formula; system; functional; remark; transition-state destabilisation relative to the clean surface, both energies referenced to the gas (positive = less stable) [eV]
MoCl5* → MoCl4* + Cl* on Mo(321) precovered with 5.4 Si/nm²; 1.11 nm² surface supercell; optB88-vdW//rev-vdW-DF2; "the same calculation in rev-vdW-DF2 missed its lab check on clean surfaces' barriers; the clean surface was searched harder than the layer; the clean surface's value is doubtful"; 2.77